| crystal | symmetry | functional | result |
|---|---|---|---|
| Ga<sub>8</sub>Cu<sub>4</sub>Y | I4/mmm | DFT-r2SCAN | Ga 4p orbital occupancy per atom 2.2; DOS-weighted average of E − E<sub>F</sub> over occupied Ga 4p states -4.54 eV |
| Ga<sub>3</sub>Rh<sub>2</sub>Y | P6/mmm | DFT-r2SCAN | Ga 4p orbital occupancy per atom 2.2; DOS-weighted average of E − E<sub>F</sub> over occupied Ga 4p states -3.78 eV |
| C<sub>15</sub>H<sub>16</sub>O<sub>2</sub> | P2<sub>1</sub> | r2SCAN+rVV10 | C 2p orbital occupancy per atom 2.8; normalized first moment of the occupied C 2p projected density of states about the VBM -4.67 eV; H 1s orbital occupancy per atom 0.7; normalized first moment of the occupied H 1s projected density of states about the VBM -5.14 eV; O 2p orbital occupancy per atom 4.6; normalized first moment of the occupied O 2p projected density of states about the VBM -3.90 eV |
| Mn<sub>3</sub>La<sub>11</sub>C<sub>18</sub> | R-3 | DFT-r2SCAN | C 2p orbital occupancy per atom 3.1; normalized first moment of the occupied C 2p projected density of states about the VBM -4.25 eV |
| Pd<sub>3</sub>Zr | Pm-3m | DFT-r2SCAN | Zr 4d orbital occupancy per atom 2.8; DOS-weighted average of E − E<sub>F</sub> over occupied Zr 4d states -4.16 eV; Pd 4d orbital occupancy per atom 9.2; DOS-weighted average of E − E<sub>F</sub> over occupied Pd 4d states -4.30 eV |
| Ba2CaCuSb2F14 | C2/c | r2SCAN+U | Sb 5p orbital occupancy per atom 1.1; normalized first moment of the occupied Sb 5p projected density of states about the VBM -4.60 eV; F 2p orbital occupancy per atom 5.7; normalized first moment of the occupied F 2p projected density of states about the VBM -3.56 eV |
| Ba2CaAg3Sb4 | P-4m2 | r2SCAN+rVV10 | Sb 5p orbital occupancy per atom 4.3; DOS-weighted average of E − E<sub>F</sub> over occupied Sb 5p states -2.47 eV |
| SrGdAgSe2S | Cmcm | r2SCAN+rVV10 | Ag 4d orbital occupancy per atom 9.7; normalized first moment of the occupied Ag 4d projected density of states about the VBM -3.99 eV; Gd 5d orbital occupancy per atom 1.9; Gd 4f orbital occupancy per atom 7.1; normalized first moment of the occupied Gd 4f projected density of states about the VBM -4.74 eV; Se 4p orbital occupancy per atom 4.9 |
| Cu<sub>2</sub>LiK<sub>3</sub>F<sub>9</sub> | P-3m1 | DFT-r2SCAN | K 3p orbital occupancy per atom 6.0; normalized first moment of the occupied K 3p projected density of states about the VBM -11.08 eV; Cu 3d orbital occupancy per atom 8.9; normalized first moment of the occupied Cu 3d projected density of states about the VBM -3.39 eV; F 2p orbital occupancy per atom 5.7; normalized first moment of the occupied F 2p projected density of states about the VBM -3.35 eV |
| SnAgLa | P6<sub>3</sub>mc | DFT-r2SCAN | Sn 5s orbital occupancy per atom 1.4; DOS-weighted average of E − E<sub>F</sub> over occupied Sn 5s states -7.63 eV; Sn 5p orbital occupancy per atom 3.2; DOS-weighted average of E − E<sub>F</sub> over occupied Sn 5p states -2.10 eV |
| Zn<sub>4</sub>Ba<sub>5</sub> | C2/m | DFT-r2SCAN | Ba 5p orbital occupancy per atom 6.0; DOS-weighted average of E − E<sub>F</sub> over occupied Ba 5p states -14.32 eV; Zn 3d orbital occupancy per atom 10; DOS-weighted average of E − E<sub>F</sub> over occupied Zn 3d states -7.06 eV |
| GaNbO<sub>4</sub> (gallium niobate) | I-4 | r2SCAN+rVV10 | Ga 4s orbital occupancy per atom 0.4; normalized first moment of the occupied Ga 4s projected density of states about the VBM -5.21 eV; Ga 4p orbital occupancy per atom 0.7; normalized first moment of the occupied Ga 4p projected density of states about the VBM -2.93 eV; Nb 4d orbital occupancy per atom 2.6; normalized first moment of the occupied Nb 4d projected density of states about the VBM -2.60 eV |
| ZrP2Se7 | Fddd | r2SCAN+rVV10 | Zr 4d orbital occupancy per atom 2.7; normalized first moment of the occupied Zr 4d projected density of states about the VBM -2.61 eV; P 3p orbital occupancy per atom 3.0; Se 4p orbital occupancy per atom 4.3; normalized first moment of the occupied Se 4p projected density of states about the VBM -2.62 eV |
| MgNiP2O7 | P-1 | r2SCAN+U | Ni 3d orbital occupancy per atom 8.2; normalized first moment of the occupied Ni 3d projected density of states about the VBM -2.46 eV; P 3p orbital occupancy per atom 1.1; normalized first moment of the occupied P 3p projected density of states about the VBM -5.59 eV; O 2p orbital occupancy per atom 5.1; normalized first moment of the occupied O 2p projected density of states about the VBM -3.21 eV |
| SnLaF<sub>7</sub> | P2<sub>1</sub> | DFT-r2SCAN | La 5d orbital occupancy per atom 0.8; normalized first moment of the occupied La 5d projected density of states about the VBM -1.99 eV; La 4f orbital occupancy per atom 0.2; normalized first moment of the occupied La 4f projected density of states about the VBM -1.24 eV; Sn 5s orbital occupancy per atom 0.5; normalized first moment of the occupied Sn 5s projected density of states about the VBM -5.42 eV |
| InMnRh<sub>2</sub> | P4/mmm | DFT-r2SCAN | Rh 4d orbital occupancy per atom 8.5; DOS-weighted average of E − E<sub>F</sub> over occupied Rh 4d states -2.20 eV; Mn 3d orbital occupancy per atom 5.4; DOS-weighted average of E − E<sub>F</sub> over occupied Mn 3d states -2.79 eV; In 5s orbital occupancy per atom 1.1; DOS-weighted average of E − E<sub>F</sub> over occupied In 5s states -6.63 eV |
| Fe<sub>3</sub>Te<sub>2</sub> | Ibam | r2SCAN+rVV10 | Fe 3d orbital occupancy per atom 6.7; DOS-weighted average of E − E<sub>F</sub> over occupied Fe 3d states -2.83 eV; Te 5s orbital occupancy per atom 1.9; DOS-weighted average of E − E<sub>F</sub> over occupied Te 5s states -11.88 eV; Te 5p orbital occupancy per atom 4.5; DOS-weighted average of E − E<sub>F</sub> over occupied Te 5p states -3.65 eV |
| YRbP<sub>4</sub>O<sub>12</sub> | P2<sub>1</sub>/c | DFT-r2SCAN | O 2p orbital occupancy per atom 5.0; normalized first moment of the occupied O 2p projected density of states about the VBM -2.63 eV |
| C<sub>12</sub>H<sub>24</sub>N<sub>3</sub>O<sub>12</sub>Tb | R3 | r2SCAN+rVV10 | C 2p orbital occupancy per atom 2.4; normalized first moment of the occupied C 2p projected density of states about the VBM -4.76 eV; O 2p orbital occupancy per atom 4.8; normalized first moment of the occupied O 2p projected density of states about the VBM -2.97 eV |
| Zn<sub>4</sub>Cu<sub>2</sub>Zr<sub>3</sub> | Cccm | DFT-r2SCAN | Zr 4d orbital occupancy per atom 3.5; DOS-weighted average of E − E<sub>F</sub> over occupied Zr 4d states -1.90 eV; Cu 3d orbital occupancy per atom 9.7; DOS-weighted average of E − E<sub>F</sub> over occupied Cu 3d states -3.18 eV; Zn 3d orbital occupancy per atom 9.9; DOS-weighted average of E − E<sub>F</sub> over occupied Zn 3d states -7.28 eV |
| CsSc<sub>3</sub>Se<sub>2</sub>O<sub>6</sub>F<sub>6</sub> | P-3m1 | DFT-r2SCAN | O 2p orbital occupancy per atom 4.9; normalized first moment of the occupied O 2p projected density of states about the VBM -2.16 eV; F 2p orbital occupancy per atom 5.6; normalized first moment of the occupied F 2p projected density of states about the VBM -3.53 eV |
| TiMg<sub>15</sub> | P-6m2 | DFT-r2SCAN | Ti 3d orbital occupancy per atom 3.3; DOS-weighted average of E − E<sub>F</sub> over occupied Ti 3d states -0.83 eV |
| Sn<sub>2</sub>Au<sub>2</sub>Pd<sub>3</sub> | R-3m | DFT-r2SCAN | Sn 5p orbital occupancy per atom 2.7; DOS-weighted average of E − E<sub>F</sub> over occupied Sn 5p states -3.88 eV |
| PuTlK<sub>2</sub>Br<sub>6</sub> | P2<sub>1</sub>/c | r2SCAN+U | Pu 5f orbital occupancy per atom 5.3; normalized first moment of the occupied Pu 5f projected density of states about the VBM -0.58 eV; Br 4p orbital occupancy per atom 5.5; normalized first moment of the occupied Br 4p projected density of states about the VBM -1.97 eV |